DFT results

| Formula | Space group | Case | Functional | Result | experiment |
|---|---|---|---|---|---|
| KZr3Te2 | P4/mmm | - | r²SCAN | shear modulus 32.3 GPa; Young's modulus 81.2 GPa | - |
| calcium pyrotantalate | No. 227 | (211) surface plane | r²SCAN | surface energy 1.9 J/m² | - |
| Sc$_2$Hf$_3$Si$_3$ | No. 193 | (10$\bar{1}$1) surface plane | r²SCAN | surface energy 2.0 J/m² | - |
| Hf4Nb2Pt6In4SnSb | C2 | - | r²SCAN | volume 21 Å³ per atom | - |
| TiMoGa$_6$ | No. 141 | - | r²SCAN | bulk modulus 133 GPa | - |
| BeNiAl4O8 | R-3m | - | r²SCAN+U | density 4.08 g/cm³; energy above competing phases 5 meV/atom | - |
| LaMoO4 | P21/c | - | r²SCAN+U | formation energy -2.9 eV per atom | - |
| Ba$_3$La$_9$O$_{15}$N | No. 6 | - | r²SCAN | density 6.44 g/cm³; energy above competing phases 25 meV/atom; cohesive energy 6.49 eV/atom | - |
| Nb$_{29}$Se$_6$S$_4$ | No. 12 | - | r²SCAN | mean surface energy of the equilibrium shape 0.72 J/m²; share of the equilibrium shape on its main form of face 64 %; flatness of the equilibrium shape 4.26; elongation of the equilibrium shape 1.04; sphericity of the equilibrium shape 0.65; formation energy of a 5 nm particle -0.358 eV per atom | - |
| Ca$_2$GaNbO$_6$ | No. 14 | - | HSE | calculated least direct gap 5.50 eV; calculated band gap with spin-orbit coupling 5.35 eV | - |
| Fe$_5$Sn$_2$B | No. 140 | - | r²SCAN | density 7.97 g/cm³; energy above competing phases 276 meV/atom; cohesive energy 4.32 eV/atom; states at Fermi level 0.51 per eV per atom | - |
| BaTa2O6 | P63/mcm | - | r²SCAN | calculated least direct gap 4.93 eV | BaTa2O6 (tetragonal, P4/mbm): band gap 3.8 eV |
| CoPt$_4$ | No. 139 | - | r²SCAN | largest atomic moment 2.27 μB; magnetisation 0.54 T; size of the spin polarisation at Fermi level 38 %; lead of parallel spins over the best other order 7 meV per magnetic atom | - |
| GaSiAsSe | No. 160 | - | r²SCAN | density 4.21 g/cm³; energy above competing phases 35 meV/atom; cohesive energy 3.62 eV/atom | - |
| Al$_7$TiTa$_{16}$O$_{48}$ | No. 42 | - | r²SCAN | volume 11 Å³ per atom | - |
| Sc$_4$MgSb$_4$Te | No. 71 | - | r²SCAN+rVV10 | density 5.34 g/cm³; energy above competing phases 61 meV/atom; cohesive energy 4.29 eV/atom; states at Fermi level 0.14 per eV per atom | - |